Computed values

[rVV10] H2S3SeY2 [Pm, monoclinic], uniaxial strain ε = +1.5% along [010] (remark: without LO-TO splitting): top optical phonon = 2537 cm-1
[r²SCAN] trimanganese silicide (Mn3Si) [Pm-3m, cubic], lattice fixed to that of Mn3Ge (remark: without LO-TO splitting): top optical phonon = 258 cm-1
[HSE] Hg5Mg2S7 [R3m, rhombohedral], +1.5% shear, axes [0001] and [1-100] (remark: without LO-TO splitting): top optical phonon = 381 cm-1
[rVV10] Cl6Mo [R-3, rhombohedral], at 8 GPa (remark: without LO-TO splitting): top optical phonon = 403 cm-1
[LDA] Ge4S2SeTe [Cm] (remark: without LO-TO splitting): top optical phonon = 243 cm-1
[r²SCAN+D3(BJ)] HfI6V [P-31m, trigonal] (remark: not the ground state; without LO-TO splitting): top optical phonon = 208 cm-1
[r²SCAN] KLiCu2Br4 [I222], -0.5% uniaxial strain along [010] (remark: without LO-TO splitting): top optical phonon = 303 cm-1
[PET-OMat-S (machine-learned potential)] CuLiSe [F-43m, cubic] (remark: without LO-TO splitting): top optical phonon = 315 cm-1
[r²SCAN] MgRhTiTl [F-43m, cubic] (remark: without LO-TO splitting): top optical phonon = 297 cm-1
[HSE] titanium monoarsenide (TiAs) [P-6m2, hexagonal], -2% (0001) biaxial strain (remark: without LO-TO splitting): top optical phonon = 267 cm-1
[GGA-PBEsol] CaPd2Sn [P4/mmm, tetragonal] (remark: without LO-TO splitting): top optical phonon = 223 cm-1
[PET-MAD-S 1.6 (machine-learned potential)] In2GaAlSb3As [P1], +2% biaxial strain in the (001) plane (remark: without LO-TO splitting): top optical phonon = 316 cm-1